## Nb4N3 (space group I4/mmm), interstitial B, most stable site, B next to 6 Nb, B taken from B2H6 with release of H2
RPBE on rescaled r²SCAN geometries results
remark: not checked against measurements
solution energy E$_{sol}$ excluding zero-point energy: -0.68 eV
dissolution energy with r2SCAN zero-point correction: -0.99 eV

## isolated slab with 6 metal-atom layers built from bulk P21/c ZrO$_{2}$ in the (001) orientation, 2×1 cell, bare, doped with 1 N for O and 1 F for O per 54 Å² cell, dopants in the middle layers
one-shot HSE06 on r²SCAN+rVV10 orbitals and geometries results
remark: not checked against measurements
solution energy of N taking up HF and NH$_{3}$ and giving off H$_{2}$O: 1.749 eV per N

## TaN (space group P-6m2), V migration by the interstitial mechanism
optB86b-vdW on r²SCAN geometries results
remark: not checked against measurements
migration energy in the (001) plane: 2.79 eV
activation energy for migration in three dimensions: 3.20 eV
solution energy at the highest saddle point, relative to bulk V: 12.07 eV

## Ta(NMe2)5 adsorbed on bare monoclinic HfO2(001), coverage 0.95 × 10¹⁴ cm⁻², molecular state
ωB97M-V//r²SCAN+rVV10 results
remark: not checked against measurements; partly dissociated, with a bond stretched by over 18%; the clean slab may have lower forms; at best metastable, as a reacted form is lower in r2SCAN+rVV10
ΔE$_{ads}$ (negative means binding): -2.91 eV

## OH-terminated amorphous InGaZnO$_{4}$ (6.9 OH nm⁻²), band of the antisymmetric Mo-O stretch of O bonded to Mo (one mode per cell) at the reacting site before the step O-MoO2Cl* + H2O → O-MoO2(OH)* + HCl (earlier: MoO2Cl2 binds at O-H and loses Cl as HCl), 1.2 nm² per periodic cell
GGA-PBEsol results
remark: not checked against measurements; one small patch, and a learned potential made the glass; rough, from few k-points
in-plane infrared intensity I$_{x}$ + I$_{y}$ per cell: 470 km/mol

## amorphous In-Ga-Zn oxide (In:Ga:Zn = 3:2:1), O atom (neighbours Ga at 1.84 Å (which has 4 O), Ga at 2.00 Å (5 O), Zn at 2.05 Å (4 O), Zn at 2.18 Å (5 O)), defect-free, quenched sample 7
r²SCAN results
remark: not checked against measurements; a learned potential made the glass
initial-state ΔBE(O 1s) vs. the O mean in the defect-free film: -0.07 eV

## bare rutile GeO$_{2}$(110), ordered monolayer of the phosphonic acid C6H7O3P (R-PO(OH)2 → RPO3H* + H*, R = phenyl, H* on a surface anion)
rev-vdW-DF2 results
remark: not checked against measurements; sensitive to the slab's thickness; a small difference, which magnifies errors; at one density or more, a proton has passed between the heads, so the equation gives their average form
reaction energy ΔE$_{r}$ per molecule inserted into the monolayer (from 2.80 to 3.74 molecules/nm², negative if downhill): -1.6 eV

## In-Ga-Zn oxide (amorphous, 5:1:3 metal atomic ratio), In atom (bonded to 5 O; 3.89 Å from the defect) at an O vacancy with one H 2.5 Å away (charge -1; as H on metal; the missing O was bonded to 3 In and 1 Zn; the metals nearest to the vacant site are In at 1.6 Å, In at 1.8 Å, Zn at 2.7 Å, In at 2.7 Å and In at 3.3 Å)
LAK on r²SCAN geometries results
remark: such values missed their lab check, which had only other elements; a learned potential made the glass; metals trap two of the electrons, and in HSE06 such forms are almost never as stable as charge +1
indium-115 quadrupolar coupling C_Q: -131 MHz

## α-cristobalite SiO$_{2}$(101) surface with 4.9 single silanol groups per nm², band of the bend of CH bonded to two C and Ir (the 6th highest in wavenumber of 8 such; one mode per cell) at the reacting site after the step O-H* + Ir(EtCp)(cod) → O-Ir(cod)* + EtCpH (cod = 1,5-cyclooctadiene), 1.6 nm² per periodic cell
rev-vdW-DF2 results
remark: not checked against measurements; the product may have lower forms
absolute IR intensity A per cell (E-field perpendicular to the surface): 5.5 km/mol

## solid Dy(C17H29)2(BH4) (C17H29 has SMILES CC(C)(C)c1cc(C(C)(C)C)[c-](C(C)(C)C)c1), molecular crystal, SG C2/c, 2 f.u./primitive cell
rev-vdW-DF2 results
d$_{avg}$(Dy–C): 2.680 angstrom
d$_{avg}$(Dy–B): 2.656 angstrom
minimum intermolecular H–H distance: 2.02 angstrom
intermolecular d$_{min}$(B···H): 2.81 angstrom
intermolecular d$_{min}$(C···H): 2.98 angstrom

## cyclo[CCHCHCHCH] adsorbed on Si-terminated MnP-type RhSi(011) (axes b < a < c) precovered with 12.6 Si per nm², slab cell with a surface area of 1.58 nm²
rev-vdW-DF2 results
remark: the surface itself rearranges; the search may have missed a lower arrangement of the layer
closest C(ads)–Si(surf) contact: 1.87 angstrom
longest carbon-carbon bond length in the adsorbate: 1.50 angstrom
longest C-H bond length in the adsorbate: 1.10 angstrom

## reaction Ir(CH2CHCHCH2)(Cp)* + O* → Ir(Cp)* + CH2CHCHCH2O* on Ir(211) precovered with 7.7 O per nm², slab cell with a surface area of 1.82 nm²
RPBE//rev-vdW-DF2 results
remark: the barrier may be too high, as the path starts above the reactants' lowest state; the barrier may be too low, as DFT didn't follow the whole path; DFT didn't follow the whole path
ΔE‡ from the separately adsorbed reactants: 1.64 eV